Computed values

compound  symmetry  system  functional  remark  density of states within about 0.4 eV of the Fermi level [states/eV per atom]
CoIn2  Fddd, no. 70  +1.5% uniaxial strain along [001], other dimensions held  r2SCAN+SOC  doubtful: the average over energy may be far from the value at the Fermi level itself, and can even change the other way  0.875
CV2  Pbcn, no. 60  at 5 GPa  vdW-DF-C09  -  0.640